EuZnAlP2 (No. 11), +0.75% uniaxial strain along [010] / DFT (PBE) / largest local spin magnetic moment μ_spin 6.547 μB / uniaxial stress σ (positive in tension) 0.564 GPa